Q: What does r2SCAN+rVV10 give for the reaction F* + SiMe3(NMe2) → NMe2* + SiMe3F (SiMe3(NMe2) = (dimethylamino)trimethylsilane) on a-Al₂O₃ (F coverage: 7.2 nm⁻²) (simulation cell cross-section 1.11 nm²) (remark: one patch of a glass that a learned potential made; other bonds change too; the slab has a lower form)?
A: The Bader atomic charge of the Al atom taking part in the reaction, at the transition state is 2.59 e, the Bader atomic charge of the F atom taking part in the reaction, at the transition state is -0.92 e, the Bader atomic charge of the Si atom taking part in the reaction, at the transition state is 2.94 e and the Bader atomic charge of the N atom taking part in the reaction, at the transition state is -1.42 e.